First-principles data

GaAs (F-43m), under equibiaxial tensile strain in the (110) plane, relaxed along the normal by DFT (r2SCAN) → out-of-plane strain at 12% biaxial strain -3.4 %, out-of-plane strain at 14% biaxial strain -3.7 %, out-of-plane strain at 16% biaxial strain -3.9 %, out-of-plane strain at 18% biaxial strain -4.1 %, out-of-plane strain at 20% biaxial strain -4.2 %
Ge (Fd-3m), ordered alloy with Si on 1 of 8 Ge sites, neutral Ge7Si cell of symmetry P-43m, in shear on (111) along [11-2], other stresses relaxed by DFT (r2SCAN) → strain perpendicular to the slip plane at a shear strain of 1.4% 0.0 %, strain perpendicular to the slip plane at a shear strain of 3.5% 0.0 %, strain perpendicular to the slip plane at a shear strain of 7% 0.1 %, strain perpendicular to the slip plane at a shear strain of 10.5% 0.2 %, strain perpendicular to the slip plane at a shear strain of 14% 0.3 %, strain perpendicular to the slip plane at a shear strain of 17.5% 0.4 %
GaN (P6_3mc), wurtzite, equibiaxial tensile strain in the (0001) plane, out-of-plane stress relaxed by DFT (r2SCAN) → out-of-plane strain at 0.8% biaxial strain -0.4 %, out-of-plane strain at 2% biaxial strain -1.0 %, out-of-plane strain at 4% biaxial strain -1.9 %, out-of-plane strain at 6% biaxial strain -2.8 %, out-of-plane strain at 8% biaxial strain -3.8 %, out-of-plane strain at 10% biaxial strain -4.9 %
SiC (P6_3mc), 4H polytype, pure shear stress on the (11-22) plane in the [-1-123] direction by DFT (r2SCAN) → strain perpendicular to the slip plane at a shear strain of 1.4% 0.1 %, strain perpendicular to the slip plane at a shear strain of 3.5% 0.2 %, strain perpendicular to the slip plane at a shear strain of 7% 0.5 %, strain perpendicular to the slip plane at a shear strain of 10.5% 0.7 %, strain perpendicular to the slip plane at a shear strain of 14% 0.9 %, strain perpendicular to the slip plane at a shear strain of 17.5% 1.1 %
Si (Fd-3m), in shear on (001) along [110], other stresses relaxed by DFT (r2SCAN) → strain perpendicular to the slip plane at a shear strain of 21% 2.2 %, strain perpendicular to the slip plane at a shear strain of 24.5% 2.8 %, strain perpendicular to the slip plane at a shear strain of 28% 3.3 %, strain perpendicular to the slip plane at a shear strain of 29.8% 3.5 %, strain perpendicular to the slip plane at a shear strain of 31.5% 3.8 %
MoSi2 (I4/mmm), C11b structure, in shear on (010) along [100], other stresses relaxed by DFT (r2SCAN) (remark: past the first instability in r2SCAN) → strain perpendicular to the slip plane at a shear strain of 17.5% 2.8 %, strain perpendicular to the slip plane at a shear strain of 21% 3.9 %, strain perpendicular to the slip plane at a shear strain of 24.5% 5.2 %, strain perpendicular to the slip plane at a shear strain of 28% 6.7 %, strain perpendicular to the slip plane at a shear strain of 31.5% 8.4 %, strain perpendicular to the slip plane at a shear strain of 35% 11.6 %